First-principles data

Calculations on CeCu₃Os₄O₁₂ (space group Im3̄, No. 204) with r²SCAN+U yield a ρ of 9.95 g cm⁻³, a decomposition energy (negative if stable) of 97 meV/atom and an electronic density of states at the Fermi level N(E_F) of 0.32 per eV per atom. Calculations on AgMoF₈ (space group P6₃, No. 173) with r²SCAN+U yield a ρ of 3.42 g cm⁻³ and a decomposition energy (negative if stable) of 98 meV/atom.